Calculated properties

1. Al6IrSi2 (P-62m, No. 189): PET-OMat-S (machine-learned potential) volume 16.2 Å³ per atom
2. InPd3 (Pm-3m, No. 221), vanadium-on-In substitution, on 1 of 8 sublattice sites: DFT-r2SCAN density of states within about 0.4 eV of the Fermi level 0.626 states/eV per atom
3. Nb2HgTl5S8 (I-4m2, No. 119), well-separated dopants: DFT-r2SCAN interaction energy of the pair (negative for attraction) -0.679 eV
4. Ba2Mg2Ga (P-1), Al substituting for Ga, 1 in 6: DFT-PBEsol density of states within about 0.4 eV of the Fermi level 0.717 states/eV per atom
5. GaPtCa(11-20) surface (P-6m2, No. 187), film thickness 6.4 Å: MS-PBEl (remark: doubtful: it includes the strain energy of another functional's geometry) surface energy 1.11 J/m²
6. Pt2TaS3Se3 (Cm, No. 8), free-standing 2D crystal, number of layers: 1: HSE06+D3(BJ) (remark: doubtful: it includes the strain energy of another functional's geometry) formation energy -0.44 eV per atom
7. Na2KSb, (110)-oriented slab, ~8 Å thick, outermost Na replaced by Li: DFT (LDA) electron affinity 3.26 eV
8. LaY4Al2 (R-3m), (10-11) surface, 13.5 Å film: HISS density of states within about 0.2 eV of the Fermi level 0.922 states/eV per atom
9. Y3Sc3In2N8 (P2/m), S substituting for N (next to 1 In, 2 Sc and 3 Y), 1 in 16: DFT-HSE06 calculated widest gap near the Fermi level 1.684 eV, calculated gap between filled and empty levels 0.000 eV
10. InTi4SiC2 (P-6m2, No. 187): r2SCAN+SOC (remark: doubtful: it includes the strain energy of another functional's geometry) formation energy -0.86 eV per atom
11. Ga3Al3P5Sb (Cm): DFT-HSE06 calculated widest gap near the Fermi level 1.353 eV, calculated gap between filled and empty levels 1.353 eV
12. GaAl3P2Sb2 (Cm), (010) surface, 4.1 Å film: DFT-HSE06 mean distance to the nearest neighbour 2.379 Å, distance between the film's outermost nuclei 3.157 Å, shortest distance between two atoms 2.288 Å
13. Pb4S3Se(001) surface (P2_1/m, No. 11), film thickness 11.9 Å: N12-SX calculated smallest direct gap 1.939 eV
14. Cu4Ta5Ge4(101) surface (I4/m, No. 87), film thickness 3.4 Å: HSE12s work function 4.26 eV
15. MnYGe, (001)-oriented slab, approximately 14 Å thick, indexed in the ordered unit cell, with Ga on the outermost Y sites: DFT-r2SCAN magnetic moment 1.16 μB per atom
16. MnTe (I-4m2), Bi substituting for Te, 1 in 16: DFT-r2SCAN (remark: doubtful) net spin moment of the cell 1 μB
17. CuCo3N (Pm-3m, No. 221), neutral vacant N site, supercell of 35 atoms: DFT-PBEsol density of states within about 0.4 eV of the Fermi level 1.162 states/eV per atom, spin polarisation near the Fermi level -53.39 %, net spin moment of the cell 27.09 μB, largest spin moment on one atom 1.457 μB
18. Ca2VO4 (Pbam), (010) surface, 4.6 Å film: TASK magnetic moment 0.14 μB per atom
19. high-pressure hexagonal Li2CO3, neutral interstitial O, 36-atom cell, chemical potentials of the pure elements: DFT-PBEsol formation energy 2.65 eV
20. NbTa2Si3C6 (P3m1, No. 156), neutral Si on the C site (site 1 of 6), 36-atom cell, chemical potentials of the pure elements: DFT-HSE06 (remark: doubtful: it includes the strain energy of another functional's geometry) formation energy 2.30 eV
21. TiMoC2 (R3m), Si substituting for C (site 2 of 2), 3.85% Si: r2SCAN+SOC density of states within about 0.4 eV of the Fermi level 0.103 states/eV per atom
22. HfSc3Mg2 (P4/mmm, No. 123): DFT-PBEsol volume 22.7 Å³ per atom
23. TaNb3Ru4 (P4/mmm): r2SCAN+SOC (remark: doubtful: it includes the strain energy of another functional's geometry) formation energy -0.29 eV per atom
24. Zn3Hg5Te8 (P1, No. 1): DFT-HSE06 calculated widest gap near the Fermi level 0.581 eV, calculated gap between filled and empty levels 0.581 eV
25. SnFrTe3 (P-1, No. 2), Pb-on-Sn substitution, on 1 of 6 sublattice sites: DFT-HSE06 calculated widest gap near the Fermi level 1.330 eV, calculated gap between filled and empty levels 1.330 eV
26. Ga3Ni2Ru(110) surface (P4/mmm, No. 123), film thickness 8.5 Å: DFT-HSE06 (remark: doubtful: it includes the strain energy of another functional's geometry) surface energy 1.46 J/m²
27. NbGeTe4, neutral Te vacancy (next to 2 Nb and 3 Te) in a sheet, 36-atom cell: DFT-PBEsol (remark: doubtful: the cells may differ in a second way, such as a distortion that only some of them made, so their differences needn't come from the stated change) density of states within about 0.4 eV of the Fermi level 0.437 states/eV per atom
28. AlGaHgS3Se (P1, No. 1): revPBE0 calculated band gap 3.37 eV
29. Co4Fe2SiGe3 (Pmm2, No. 25): MACE-MPA-0 (machine-learned potential) volume 12.6 Å³ per atom
30. Ga2Zr5C3 (C2/m, No. 12), Zn-on-Ga substitution, on 1 of 6 sublattice sites: DFT-r2SCAN lattice constant a 5.778 Å, lattice constant b 3.338 Å, lattice constant c 16.98 Å, mean distance from the doped site to its 12 nearest neighbours 3.179 Å, change in volume per atom 0.137 %
31. TaZr5Sb2 (C2/c, No. 15), Pb-on-Sb substitution, on 1 of 8 sublattice sites: DFT-PBEsol density of states within about 0.4 eV of the Fermi level 0.839 states/eV per atom
32. PbHgEu (P6_3mc, No. 186): HSEsol calculated band gap 0.00 eV